{"compound": "low-density amorphous InGaZnO4 (5.53 g/cm³)", "system": "In atom (bonded to 5 O; 3.59 Å from the defect) at an O vacancy holding two H (charge 0; as two H on metals; the missing O was bonded to 2 In and 1 Zn; nearest metals In at 2.0 Å, Zn at 2.1 Å, In at 2.1 Å, Zn at 3.6 Å and Zn at 3.6 Å)", "method": "r2SCAN", "remark": "not checked against measurements; a learned potential made the glass; with the core hole its sign may differ", "initial-state indium 1s core-electron binding energy minus its mean value in the film without defects [eV]": -0.01, "defect-induced initial-state shift in the In 1s binding energy of the same atom [eV]": 0.05}